Calculated properties

When SiGe5N8 (Pm) is calculated with mBJ (remark: doubtful), the reciprocal of the direction-averaged inverse hole effective mass is 4.359 m_e.
When Al2ZnSe4 (R-3m) is calculated with r2SCAN+D3(BJ), the reciprocal of the direction-averaged inverse hole effective mass is 0.688 m_e.
When Cd2Ag3SbO6 (C2/m) is calculated with r2SCAN-L (remark: doubtful), the reciprocal of the direction-averaged inverse hole effective mass is 3.223 m_e.
When C6N4 (P21/c) (biaxially strained by +0.8% in the (010) plane) is calculated with rev-vdW-DF2 (remark: doubtful), the reciprocal of the direction-averaged inverse hole effective mass is 2.117 m_e.
When SnZrPb2O6 (Pm) is calculated with DFT-LDA (remark: doubtful), the reciprocal of the direction-averaged inverse hole effective mass is 0.916 m_e.
We ran GGA-PBEsol on InCs2Cl5 (P4/mmm) (uniaxially strained by +1% along [100]) (remark: doubtful) and found that its reciprocal of the direction-averaged inverse hole effective mass is 1.615 m_e.
We ran rVV10 on Kr (Fm-3m) (remark: doubtful) and found that its reciprocal of the direction-averaged inverse hole effective mass is 1.599 m_e.
We ran DFT-LDA on Ga2CdZnCu2S6 (P1) (biaxially strained by +2.4% in the (001) plane) and found that its reciprocal of the direction-averaged inverse hole effective mass is 0.350 m_e.